formula & symmetry & method & plasma frequency [eV] & rms Fermi velocity [×10⁵ m/s] & resistivity times mean free path [×10⁻¹⁶ Ω m²] & lowest plasma frequency [eV] & highest plasma frequency [eV] & resistivity times mean free path along best axis [×10⁻¹⁶ Ω m²] \\
\hline
Ca6GeSi2 & Immm & DFT-r2SCAN & 2.27 & 6.22 & 68.0 & 1.08 & 3.62 & 32.1 \\
PdSb$_2$ & No. 58 & DFT-r2SCAN & 4.24 & 6.17 & 18.2 & 3.96 & 4.66 & 15.7 \\
Tb$_5$Si$_3$C & No. 193 & DFT-r2SCAN & 1.92 & 2.01 & 30.0 & 1.15 & 2.90 & 14.7 \\
Ag$_9$Ti & No. 12 & DFT-r2SCAN & 3.13 & 4.03 & 22.1 & 2.97 & 3.29 & 20.7 \\
MoNi2Rh & I-4m2 & DFT-r2SCAN & 4.84 & 3.79 & 8.46 & 4.23 & 5.12 & 7.70 \\
Ir$_3$TaLa$_2$ & No. 166 & DFT-r2SCAN & 4.84 & 5.78 & 12.6 & 4.65 & 5.19 & 11.3 \\
Zn$_2$Cu$_8$Ti & No. 12 & DFT-r2SCAN & 3.95 & 4.28 & 14.9 & 3.40 & 4.29 & 13.1 \\
Co$_4$Y$_3$Si$_4$ & No. 71 & DFT-r2SCAN & 2.97 & 3.32 & 19.6 & 2.08 & 3.59 & 13.1 \\